First-principles data

FePtNi<sub>6</sub> [#25], biaxial ε<sub>∥</sub> = -0.5%, (001) plane by GGA-PBEsol => net spin moment 0.89 μ_B/atom